Simulation summary

According to r2SCAN+rVV10, rhombohedral ordered MgSe$_{0.75}$S$_{0.25}$ (No. 160) has a principal EFG component V$_{zz}$ at the S site of -1.42 ×10²¹ V/m², an EFG asymmetry parameter η at the S site of 0.00, an unsigned quadrupole coupling constant (QCC) of S of 2.39 MHz and a highest-frequency S NQR line of 1.19 MHz.
At the HSE06 hybrid DFT level, Cs2Mn(SO4)F3 (P21/c) shows a calculated E$_{gap}$ of 3.6 eV.
According to r2SCAN+U, tetragonal CrAlCdO$_4$ (No. 91) has a calculated E$_g$ (direct) of 3.01 eV.
At the r2SCAN meta-GGA level, SrCd2Ga2 (I4/mmm) (remark: metallic, and in good metals electrons carry most of the heat) shows an electronic thermal conductivity from the Wiedemann–Franz law at 300 K of 62 W/m-K, a B/G of 1.59, a compressional wave velocity of 3.88 km/s, a shear wave velocity of 2.27 km/s, a Debye-averaged speed of sound of 2.52 km/s, a characteristic Debye temperature Θ of 262 K and a minimum lattice thermal conductivity of 0.57 W/m-K.
According to r2SCAN+U, tetragonal CoF$_3$ (No. 140) has a principal EFG component V$_{zz}$ at the Co site of 19.4 ×10²¹ V/m², an EFG asymmetry parameter η at the Co site of 0.29, an unsigned quadrupole coupling constant (QCC) of Co of 197 MHz and a highest-frequency Co NQR line of 41.8 MHz.
According to r2SCAN meta-GGA, Sr2NiRh4Sb3 (P-4m2) has a magnetic moment of 0.1 Bohr magnetons per atom.
At the r2SCAN meta-GGA level, NiPdCuSn (I-4m2) shows a CIELAB lightness of 78, a CIELAB a* of 1, a b* of 1 and a C*$_{ab}$ of 2.
At the r2SCAN meta-GGA level, monoclinic ordered AgTe$_{0.5}$S$_{1.5}$ (No. 15) shows a CIELAB lightness of 78, a CIELAB a* of -1, a b* of -2 and a C*$_{ab}$ of 3.